Simulation summary

According to PBEsol on HSE06 geometries, the As–vacancy pair in diamond cubic elemental silicon (Fd-3m) (charge 0, spin 1/2, about Cs symmetry, nucleus: Si with 4 Si at 2.36 Å, 5.91 Å from the atom with the most spin) has a spin-up minus spin-down electron count in the atom's Voronoi cell of 0.016 electrons.